tetragonal Nb3Si2 [P4/mbm], relaxed using the r2SCAN functional by r2SCAN + spin-orbit coupling => Fermi velocity averaged over the Fermi surface 4.31 ×10⁵ m/s
tetragonal TaGa3 [I4/mmm], relaxed using the r2SCAN functional by HSE => Fermi velocity averaged over the Fermi surface 6.24 ×10⁵ m/s